Calculated properties

Ti4CoNi3Si4 in Pm, -1% biaxial strain in the (001) plane / LDA / near-Fermi-level density of states (DOS, window half-width ≈ 0.4 eV) 0.575 states/eV per atom / strain energy 2.526 meV atom⁻¹ / mean biaxial stress (tension positive) -3.535 GPa
SiO2 in Cc, -3.6% uniaxial strain along [010], other dimensions held / r2SCAN / strain energy 4.933 meV atom⁻¹ / uniaxial stress (+ tensile, − compressive) -2.539 GPa
gamma-MoC in P-6m2, at 9 GPa / RPBE / near-Fermi-level density of states (DOS, window half-width ≈ 0.2 eV) 0.214 states/eV per atom / mean Fermi velocity ⟨v_F⟩ 5.601 10⁵ m/s
Ti2YScO6 in P3m1 / PBE / lattice parameter a 3.417 Å / unit-cell parameter c 11.28 Å / density 4.739 g/cc / average nearest-neighbor distance 2.110 Å / shortest Ti–X distance (X in the first shell) 2.001 Å / distance from titanium to the furthest atom in its first coordination sphere 2.084 Å
Al2SeS, free-standing 2D crystal / PET-OMat-S (machine-learned potential) / min. optical phonon freq. at Γ (imag. as negative) 51.20 1/cm
YSi2TaO8 in I-4m2 / SevenNet-0 (machine-learned potential) / Voigt–Reuss–Hill shear modulus 83.35 GPa / polycrystalline Young's modulus (Hill) 219.3 GPa / elastic tensor component C11 362.9 GPa / elastic tensor component C12 61.00 GPa / elastic tensor component C13 133.5 GPa / elastic tensor component C33 427.4 GPa
InGa2As3 in Cmc21 / PBEsol / formation enthalpy -0.26 eV per atom
InBNAs in P-6m2 / PBE+D3(BJ) / min. optical phonon freq. at Γ (imag. as negative) -109.8 1/cm
BaSrHf2O6 in Imm2, +2.25% shear strain between [100] and [010] / r2SCAN / average nearest-neighbor distance 2.192 Å / shortest Sr–X distance (X in the first shell) 2.625 Å / distance from strontium to the furthest atom in its first coordination sphere 2.740 Å
WMoSe2Te2 in P3m1, at 1.5 GPa / HSE06 / calculated electronic band gap 0.89 eV
Mn3Co6Ga2Ge in P-3m1, -3% uniaxial strain along [11-20] / MACE-MPA-0 (machine-learned potential) / cell volume per atom 11.7 Å³ per atom
Hf2TiSnS8, free-standing 2D crystal, +0.5% uniaxial strain in its plane, at right angles to a shortest lattice vector / PBE / m_e* 0.36 m_0
MgCdZn2S4 in P3m1, +3% uniaxial strain along [0001] / PBEsol (remark: without LO-TO splitting) / highest optical phonon frequency at Γ 370 1/cm
PdPtGaAl in P4mm, on the lattice of PdNiGaAl / PBEsol / average nearest-neighbor distance 2.550 Å / average distance from the Pt site to its 8 nearest neighbors 2.577 Å
1T-SnSe2 / PBE+D3(BJ) (remark: doubtful) / static ε_r 22.1 [measured: static permittivity 10 (along c, infrared reflectivity)]
CaSnF6 in R-3 / PBEsol / density 3.230 g/cc / average nearest-neighbor distance 2.008 Å / lattice parameter a 5.757 Å / unit-cell parameter c 14.66 Å / average distance from the Ca site to its 6 nearest neighbors 2.243 Å